## KIF2 (R-3m)
r²SCAN shifted to the HSE06 gap results
refractive index perpendicular to the c axis at 589 nm: 1.53
n$_c$(589 nm): 1.80

## Cr3Ni (Cmmm)
r2SCAN meta-GGA results
interband imaginary permittivity ε″ at 0.5 eV: 33
interband imaginary permittivity ε″ at 0.75 eV: 27
interband imaginary permittivity ε″ at 1 eV: 25
interband imaginary permittivity ε″ at 1.25 eV: 31
interband imaginary permittivity ε″ at 1.5 eV: 36
interband imaginary permittivity ε″ at 2 eV: 28

## rhombohedral Cu$_2$Mg$_2$LaGe$_2$ (R-3m)
r2SCAN meta-GGA results
σ$_{abs}$/V for a small spherical nanoparticle in water at λ = 400–700 nm: 11 μm²/μm³
σ$_{abs}$/V for a small spherical nanoparticle in water at λ = 700–1350 nm: 4.5 μm²/μm³

## monoclinic ZrY$_2$K$_2$Se$_6$ (C2/m)
r²SCAN+rVV10 results
C$_{11}$: 82.9 GPa
C$_{12}$: 21.4 GPa
C$_{13}$: 16.2 GPa
C$_{22}$: 86.6 GPa
C$_{23}$: 16.6 GPa
C$_{33}$: 47.4 GPa

## trigonal IrRuMgO$_6$ (P-31c)
r2SCAN meta-GGA results
local magnetic moment on Ru: 1.11 μ_B
local magnetic moment on Ir: -0.42 μ_B

## orthorhombic InMn$_2$O$_5$ (Cmcm)
r²SCAN+U results
cell volume per atom: 12.0 Å3/atom

## TlSnVBr6 (P312)
r²SCAN+U+rVV10 results
calculated VBM–CBM gap: 0.54 eV

## tetragonal Pt$_2$Cs$_5$At (I4/mcm)
r2SCAN meta-GGA results
E$_{hull}$: 30 meV per atom
density: 5.63 g/cc
ΔE$_f$ with SOC: -0.403 eV atom⁻¹